Within PBEsol, SnSi₅ in I-4m2 is found to have a softest optical mode frequency at q = 0 (negative if unstable) of 79.79 cm-1.
Within PBEsol, MgLa₆Al in P4/mmm is found to have a cell parameter a of 4.951 Å and a unit cell dimension c of 9.898 Å.
Within PBE, a neutral missing Ir atom (VIr) (site 2 of 2) in TiRuIr₂O₈ in Cmm2 (24-atom supercell) is found to have an average outward displacement of the defect's nearest neighbors of 0.156 Å and a maximum change in position of a host atom of 0.310 Å.
The (001) surface of scheelite-type NaO4I in I41/a (5.9 Å film) was studied in SCAN, where its ionization energy equals 8.66 eV.
Within r2SCAN, a (001)-oriented Ti₃CN₂ surface in I4/mmm (12.7 Å thick) is found to have a density of states N(E) averaged over approximately E_F ± 0.2 eV of 0.351 states/eV per atom.
a (11-20)-oriented norsethite BaMgC₂O₆ surface in R-3m (7.5 Å thick) was studied in HSE06@PBE, where its calculated E_g equals 5.73 eV.
A (001) slab of elemental sulfur (S) in Pm-3m (10.2 Å thick) was studied in PBE (remark: doubtful: the cells may differ in a second way, such as a distortion that only some of them made, so their differences needn't come from the stated change), where its density of states N(E) averaged over approximately E_F ± 0.2 eV equals 0.503 states/eV per atom.
Within rVV10, ordered Sn₀.₂₅Si₀.₇₅ in Pmn2₁ (remark: doubtful: it includes the strain energy of another functional's geometry) is found to have an enthalpy of formation of 0.13 eV per atom.